Calculated properties

Q: What does r2SCAN meta-GGA give for HfCrB4 (#65)?
A: The density is 8.54 g/cm³, the energy above competing phases is 21 meV/atom, the cohesive energy is 6.46 eV/atom and the states at Fermi level is 0.24 per eV per atom.

Q: What does r2SCAN meta-GGA give for HfTa2C3 (#71)?
A: The density is 13.87 g/cm³, the energy above competing phases is 4 meV/atom, the cohesive energy is 8.36 eV/atom and the states at Fermi level is 0.26 per eV per atom.

Q: What does PBEsol, with HSE06's band energies give for chalcopyrite LiGaTe2 (I-42d)?
A: The acoustic phonons' share of the electrons' resistance, to the nearest 5% is 5 %, the momentum relaxation time of electrons is 17 fs, the electron mobility from full matrix elements, along the best axis is 41 cm²/(V s), the size of the Seebeck coefficient with 10¹⁸ electrons per cm³, by that model is 470 μV/K, the electrons' density-of-states mass on HSE06's bands is 1.41 mₑ and the electron mobility in the basal plane, where the crystal is tetragonal, trigonal or hexagonal is 41 cm²/(V s).

Task: estimate the r2SCAN meta-GGA result for the (116) surface of Ba2MnCd2As2O2 (I4/mmm).
Answer: surface energy 0.65 J/m2

Q: What does rev-vdW-DF2 give for Nb3N2 (#167)?
A: The net moment is 0.00 μB/atom.

Task: estimate the HSE06 hybrid DFT result for silicon(II) sulfide (#36).
Answer: calculated band gap 0.97 eV

Task: estimate the r²SCAN, on the structure from r²SCANh, of the electrons alone, at long wavelengths result for ZnInAsTe (#160).
Answer: refractive index in r2SCAN 3.205 and birefringence in r2SCAN 0.042

Task: estimate the r²SCAN, with independent particles result for HfSiAs (#129) (gap: HSE06).
Answer: thickness for an optical density of 3 at 193 nm 36 nm, film's refractive index n at 193 nm 1.70 and film's extinction coefficient k at 193 nm 2.94